{"compound": "iridium interstitial in amorphous LaAlO3", "system": "charge +2, Fermi level at the gap centre, ⟨lowest-energy site⟩ averaged over the simulation cells", "method": "r2SCAN meta-GGA", "remark": "not checked against measurements; a learned potential made the glass", "solution energy (against bulk Ir) [eV]": 3.20, "solution energy (against a free Ir atom) [eV]": -3.91}
{"compound": "splitting of adsorbed H2 into 2 adsorbed hydrogen atoms on the rhodium (111) surface carrying 4.0 CHC species per square nanometer", "system": "lateral cell area: 1.01 nm²", "method": "r2SCAN+rVV10//rev-vdW-DF2", "remark": "not checked against measurements; the surface itself rearranges; an adsorbed state may be short-lived; the slab's lower magnetic state isn't used", "reaction energy (each species adsorbed separately) [eV]": -0.81}
{"compound": "α-quartz GeO2", "space_group": "P3121, no. 152", "system": "Si_Ge-F_O pair, charge +1, C1 symmetry, atom: the defect's F, with 1 Si, 6 O and 1 Ge as neighbours", "method": "r2SCAN meta-GGA", "single-atom (Einstein) wavenumber (stiffest axis, with all other atoms held) [cm-1]": 696, "single-atom (Einstein) wavenumber (middle axis, with all other atoms held) [cm-1]": 233, "single-atom (Einstein) wavenumber (softest axis, with all other atoms held) [cm-1]": 214}
{"compound": "amorphous SiO2 with 4.1 OH per nm²", "system": "band of the bend of OH bonded to Si (mixed with the motion of the slab's own bonds; the 3rd highest in wavenumber of 3 such; one mode per cell) at the reacting site after the step O-H* + O-MoCl4* → (O)2MoCl3* + HCl (earlier: MoCl5 binds at O-H and loses Cl as HCl), 1.5 nm² cell", "method": "DFT (PBEsol)", "remark": "not checked against measurements; one small patch, and a learned potential made the glass; another conformer than in r2SCAN+rVV10; the product may have lower forms", "infrared intensity (per cell, field normal to the surface) [km/mol]": 0.7}
{"compound": "an extra Mn atom in amorphous HfO2", "system": "charge +3, Fermi level at mid-gap, mean over cells' lowest sites", "method": "r2SCAN meta-GGA", "remark": "not checked against measurements; a learned potential made the glass; the glass settled further in some cells", "solution energy (against bulk Mn) [eV]": -0.15, "solution energy (against a free Mn atom) [eV]": -3.38}
{"compound": "monoclinic O2Zr", "system": "Si_Zr-Nb_Zr pair, charge 0, spin 1/2, about C1 symmetry, nucleus: Si with 4 O at 1.64 to 1.72 Å, part of the defect, 3.8 Å from the atom with the most spin", "method": "r2SCAN on HSE06 geometries", "remark": "the isotropic part lacks core polarization", "isotropic ²⁹Si hyperfine coupling a [MHz]": -3.52, "axial ²⁹Si hyperfine coupling b (A∥ = a + 2b) [MHz]": -0.39}
{"compound": "single Ga adatom on uncoated RuAl(110)", "method": "rev-vdW-DF2", "remark": "the same calculation in r2SCAN+rVV10 missed its lab check on metal adatoms", "adsorption energy from the free atom (negative if bound) [eV]": -3.695}
{"compound": "clean (2×2)-reconstructed InP(111)A surface", "system": "neutral Zn atom on In's site, lateral cell area of 1.80 nm²", "method": "rev-vdW-DF2//r2SCAN+rVV10", "remark": "r2SCAN+rVV10 missed its lab check; a carrier lies partly on the slab's underside", "segregation energy from the fifth atomic layer to the top atomic layer (negative if favourable) [eV]": -0.01, "segregation energy from the fifth atomic layer to the third atomic layer (negative if favourable) [eV]": -0.02}